With r2SCAN+rVV10, we obtain for polar orthorhombic (Pca21) ZrO2 with Gd on 18.8% of the cation sites and compensating vacancies on 4.69% of the O sites (stress-free, one quasi-random Zr26Gd6O61 cell, single domain, axis 1 the long one and 3 along the polarization as counted from fluorite) (remark: not checked against measurements; the polar phase is strongly distorted; a more distorted form of the stress-free polar phase is lower; linear only in small strains) an e31 of 0.18 C/m², an e32 of -0.50 C/m², an e15 of 0.11 C/m² and an e24 of 0.75 C/m². Calculations on bis(ethylcyclopentadienyl)ruthenium adsorbed on a full inhibitor layer of butanoic acid (bound by nPrCOOH → C4H7O2* + ½ H2; 6.3 per nm²), less one molecule per cell, on bare Ru(0001) (1.57 nm² cell) with r2SCAN+rVV10 (remark: not checked against measurements) yield a molecular adsorption energy, E(surface + molecule) − E(surface) − E(molecule) of -0.52 eV.